rSCAN predicts that rock-salt SrS (space group #225) (remark: without LO-TO splitting) has an ω_max(Γ) of 187 1/cm. In the lab, it shows a zone-centre TO phonon of 194 cm⁻¹ (NaCl type).

GGA-PBE gives C1 O8 Si3 (space group #5) a calculated energy gap of 5.77 eV.